First-principles data

[the RPA on a second structure type (on r2SCAN's orbitals)] chalcopyrite zinc germanium phosphide (I-42d): relative energy of the α-NaFeO2-type form by the RPA = 415 meV per atom, absolute RPA energy difference from the α-NaFeO2-type form = 415 meV per atom